Calculated properties

ωB97M-V//ωB97X-D3(BJ) gives gaseous Ti(MeCp)Br2 (name: dibromo(methylcyclopentadienyl)titanium) (remark: not checked against measurements) an adiabatic electron affinity of 1.72 eV.
hybrid DFT (HSE06) gives a Ru interstitial (Ru<sub>i</sub>) in As1 Ge1 Se1 in Pnna, No. 52 (remark: the guest may have taken a host atom's site) a distance from the Ru atom to its nearest neighbour, Ge (charge -2) of 2.32 Å.
hybrid DFT (HSE06) gives La on Ga's site in β-Ga2O3 in C2/m (octahedral Ga site, neutral) an on-site force constant of La (softest direction) of 14.0 eV/Å², an on-site force constant of La (intermediate direction) of 18.4 eV/Å² and an on-site force constant of La (stiffest direction) of 23.9 eV/Å².
harmonic transition-state theory on optB88-vdW//rev-vdW-DF2 predicts that the reaction W(N(CH3)2)2* → W(CH3NCH2)(N(CH3)2)* + H* on Si-terminated tetragonal WSi2(112) (remark: the same calculation in rev-vdW-DF2 missed its lab check on barriers) has a log10 of the forward rate constant in s⁻¹ (200 °C) of 5.8, a log10 of the forward rate constant in s⁻¹ (300 °C) of 7.2, a log10 of the forward rate constant in s⁻¹ (400 °C) of 8.1 and a log10 of the backward rate constant in s⁻¹ (300 °C, per site at unit coverages) of 3.1.
DFT (r2SCAN) predicts that Cl substituting for Ru at the Σ3 (111)[1-10] symmetric tilt grain boundary in CsCl-type RuAl (1.62 solute atoms per nm²) has a shortest Cl-Ru distance of 2.27 Å, a shortest Cl-Al distance of 2.34 Å, a Bader charge of the Cl solute of -0.95 e and an expansion normal to the boundary, relative to the clean one of 0.07 Å.
DD-r2SCAN gives a F interstitial neighboring a H interstitial (F<sub>i</sub>–H<sub>i</sub>) in fluorite calcium fluoride (in its lowest form at each charge) (remark: not checked against measurements) a relaxation volume (charge +1, Fermi level at the valence band top) of 13.0 Å³ and a relaxation volume (charge +1, Fermi level at the conduction band bottom) of 24.3 Å³.
optB88-vdW//r2SCAN+rVV10 gives phenylphosphonic acid adsorbed on clean Ru(0001) (1.01 nm² cell) (remark: not checked against measurements) a molecular adsorption energy (negative if bound) of -3.03 eV.
r2SCAN on PBEsol geometries gives a random distribution of Al on the Ta sublattice of Ta (tantalum metal) in Im-3m, No. 229 (3.0 per 100 lattice sites) a rough share of the projected density of states at the Fermi level (on Ta) of 100 % and a rough share of the projected density of states at the Fermi level (on Al) of 0.0 %.
RPBE//rev-vdW-DF2 predicts that BBB* → B2* + B* on Al/Ni-terminated NiAl(110) (remark: not checked against measurements; the surface itself rearranges) has a reaction energy (each species adsorbed separately) of 0.38 eV.
harmonic transition-state theory on optB88-vdW//rev-vdW-DF2 gives the bond scission of adsorbed CH<sub>2</sub>NH<sub>2</sub> that gives CH<sub>2</sub>NH* and H* on iridium (111) (remark: the same calculation in rev-vdW-DF2 missed its lab check on barriers) a log10 of the forward rate constant in s⁻¹ (200 °C) of 1.6, a log10 of the forward rate constant in s⁻¹ (300 °C) of 3.6, a log10 of the forward rate constant in s⁻¹ (400 °C) of 5.1 and a log10 of the backward rate constant in s⁻¹ (300 °C, per site at unit coverages) of 4.2.
DFT (r2SCAN) gives an O-vacancy defect in an electrode/orthorhombic Hf<sub>0.5</sub>Zr<sub>0.5</sub>O<sub>2</sub>/electrode sandwich (both electrodes TiN(111), extra O: 5.6 atoms nm⁻²) (6.2 Å from the electrode's outer plane at interface 2, in the orthorhombic Hf0.5Zr0.5O2, at a site bonded to 2 Hf + 1 Zr, 6.3×10¹³ per cm²) (remark: one site in one model; not checked against measurements) a formation energy at the electrode's Fermi level (against O2 molecules) of 6.63 eV, a scavenging energy to move this site's O into the electrode (negative if favourable) (between the electrode's inner atoms) of 7.76 eV, a scavenging energy to move this site's O into the electrode (negative if favourable) (in a vacancy of N that the electrode already has) of 1.69 eV and an energy to move this site's O to the nearer interface (negative if favourable) of 2.80 eV.
ωB97M-V//ωB97X-D3(BJ) predicts that the gas-phase dissociative electron attachment e⁻ + SnCl3(NHMe) → SnCl3 + NHMe⁻ (remark: not checked against measurements) has a thermochemical threshold energy at 0 K of 2.34 eV.
transition-state theory on r2SCAN+rVV10 predicts that the reaction O-H* + AlCl3 → O-AlCl2* + HCl (first ligand exchange) on amorphous HfO<sub>2</sub> with 6.7 OH groups per square nanometer (1.19 nm² cell) (remark: this method missed its lab check on barriers; a higher saddle may lie on the way; a more strongly bound state lies off this path; one patch of a glass that a learned potential made; the products lie above the transition state) has a log10 of the rate constant of crossing the barrier in s⁻¹ (from the adsorbed state, 100 °C) of 1.3, a log10 of the rate constant of crossing the barrier in s⁻¹ (from the adsorbed state, 200 °C) of 3.6, a log10 of the rate constant of crossing the barrier in s⁻¹ (from the adsorbed state, 300 °C) of 5.2 and a log10 of the rate constant of crossing the barrier in s⁻¹ (from the adsorbed state, 400 °C) of 6.2.
DFT (r2SCAN) gives an In atom (with a share of the trapped electrons; neighbours O at 2.07, 2.12 and 2.23 Å; nearest metal Ga at 2.67 Å; 1.41 Å from the defect) at an O vacancy (charge 0; the missing O was bonded to 1 In, 1 Ga and 1 Zn; nearest metals In at 1.4 Å, Ga at 1.4 Å, Zn at 2.6 Å, Zn at 3.4 Å and Zn at 3.5 Å) in low-density a-InGaZnO<sub>4</sub> model with ρ = 5.24 g·cm⁻³ (remark: not checked against measurements; a learned potential made the glass; with the core hole its sign may differ) an initial-state In 1s binding-energy shift (relative to its element's mean in the defect-free film) of 0.54 eV and an initial-state In 1s binding-energy shift (relative to the same atom without the defect) of 0.58 eV.
ωB97M-V//r2SCAN+rVV10 gives the reaction Si-H* + SiH2I2 → Si-SiH2I* + HI (ligand exchange on a hydrogen-ended surface) on Si(100)-2×1 with both atoms of every dimer capped by a single H (1.18 nm² cell) (remark: not checked against measurements) an adsorption energy before reaction (negative if bound) of -0.50 eV, a reaction energy (from the separated reactants to the separated products) of 0.37 eV, a reaction energy (from the separated reactants to the adsorbed products, before desorption) of 0.16 eV and a desorption energy of the gaseous product of 0.20 eV.
r2SCAN+rVV10 predicts that bulk polar (Pca21) Hf0.5Zr0.5O2 (ordered alloy, at +2% biaxial strain in its (111) plane) (remark: not checked against measurements) has a spontaneous polarization normal to (111) (counted from cubic fluorite) of 27.5 μC/cm².
HSE06 on r2SCAN+rVV10 geometries predicts that a bilayer of WSSe (Se-W-S from the bottom) on WSSe (S-W-Se from the bottom) in AbA CbC stacking (sites lettered from the bottom, anions in capitals) (remark: not checked against measurements) has a valence band maximum relative to the vacuum above (at Γ) of -6.083 eV, a share of the valence band maximum on layer 1 from the bottom of 50 %, a share of the valence band maximum on layer 2 from the bottom of 50 %, a conduction band minimum relative to the vacuum above (at K) of -4.008 eV, a share of the conduction band minimum on layer 1 from the bottom of 50 % and a share of the conduction band minimum on layer 2 from the bottom of 50 %.
detailed balance with unit sticking on rev-vdW-DF2 predicts that cyclo[CH(SiI<sub>3</sub>)CHCHCHCH] adsorbed on δ-phase Ni<sub>2</sub>Si(100) with Ni termination (axes b < a < c) (remark: this method missed its lab check on binding energies) has a log10 of the desorption rate constant in s⁻¹ (200 °C) of -8.8, a log10 of the desorption rate constant in s⁻¹ (300 °C) of -3.8 and a log10 of the desorption rate constant in s⁻¹ (400 °C) of -0.4.
RPBE on r2SCAN+rVV10 geometries gives single Re atom on freestanding monolayer h-BN with a tetravacancy (one N and its three nearest neighbours missing) (remark: the same calculation in r2SCAN+rVV10 missed its lab check; a second code binds it more weakly) a binding energy (at its deepest site, against the free atom, positive if bound) of 8.26 eV.
r2SCAN+rVV10 with HSE06 band edges gives Zn incorporated on the W sublattice (Zn<sub>W</sub>) in 2H-tungsten diselenide in P6<sub>3</sub>/mmc, No. 194 a lowest stable charge of -2 e.
r2SCAN+rVV10 gives the reaction H* + H* → H2(g) (recombinative desorption) at two neighbouring rebonded atoms at a step's foot (Si-H and Ge-H) on otherwise clean Si(001)-2×1 with rebonded SB steps (4.73 nm² cell) (remark: the steps were kept buckled, though a level form with spins is lower in some methods) a H-H distance at the transition state (a bond that the reaction forms) of 0.84 Å, a Si-H distance at the transition state (a bond that the reaction breaks) of 2.08 Å, a Ge-H distance at the transition state (a bond that the reaction breaks) of 2.16 Å and a lower bound on the transition state's imaginary frequency of 77 cm-1.
ωB97M-V//ωB97X-D3(BJ) gives the gas-phase dissociative ionization e⁻ + GeMe3(SiCl3) → GeMe2(SiCl3)⁺ + CH3 + 2 e⁻ (remark: not checked against measurements) a thermochemical threshold energy at 0 K of 10.17 eV.
RPBE on rescaled r2SCAN geometries gives an unsupported 0.76-nm-thick nanosheet with (110) faces, made of NiSi<sub>2</sub> (nickel disilicide) in Fm-3m, No. 225 (4 atomic layers, 300 K, current along [1-10]) (remark: not checked against measurements) a ballistic conductance per width of 5.01 G₀/nm, a ballistic conductance per cross-sectional area of 0.501 ×10¹⁵ S/m², a ratio to the bulk's ballistic conductance per area of 0.842 and a ratio to the bulk's conductivity (at the same constant relaxation time) of 0.824.
scalar-relativistic ωB97M-V gives the Kr + Nb system (two neutral atoms in free space) (lowest electronic state found, spin-unrestricted) (remark: unlike r2SCAN's) a net number of unpaired spins (0.6 Å apart) of 1, a net number of unpaired spins (0.7 Å apart) of 1, a net number of unpaired spins (1.6 Å apart) of 3 and a net number of unpaired spins (1.8 Å apart) of 3.